HSE predicts that La2Pt3RhSn4 (P-4m2) (at 6 GPa) has a density of states N(E) averaged over approximately EF ± 0.2 eV of 0.391 states/eV per atom. GGA-PBEsol predicts that Ga3Zn (Cmmm) has a density of states N(E) averaged over approximately EF ± 0.2 eV of 0.325 states/eV per atom and a ⟨vF⟩ of 12.96 10⁵ m/s. GGA-PBEsol predicts that Br3RbTi (P63/mmc) (-2.4% biaxial strain in the (11-20) plane) has a density of states N(E) averaged over approximately EF ± 0.2 eV of 0.444 states/eV per atom, a highest spin magnetic moment among all atomic sites of 0.994 μ_B, a strain energy of 4.799 meV atom⁻¹ and an average in-plane stress (tensile positive) of -1.091 GPa. SCAN+rVV10 predicts that rock-salt yttrium arsenide has a density of states N(E) averaged over approximately EF ± 0.2 eV of 0.083 states/eV per atom. GGA-PBEsol gives rubidium tetrafluoroaurate (P4/mmm) (at 10 GPa) a density of states N(E) averaged over approximately EF ± 0.2 eV of 0.145 states/eV per atom. optB88-vdW gives La2CoN3 (Immm) a density of states N(E) averaged over approximately EF ± 0.2 eV of 0.604 states/eV per atom, a spin polarization near EF of -62.77 % and a highest spin magnetic moment among all atomic sites of 1.240 μ_B. r²SCAN predicts that CrRh (Pmma) has a density of states N(E) averaged over approximately EF ± 0.2 eV of 1.027 states/eV per atom and a ⟨vF⟩ of 3.514 10⁵ m/s. HISS predicts that AgCo (P4/nmm) has a density of states N(E) averaged over approximately EF ± 0.2 eV of 0.322 states/eV per atom, a spin polarization near EF of -39.28 % and a highest spin magnetic moment among all atomic sites of 2.059 μ_B.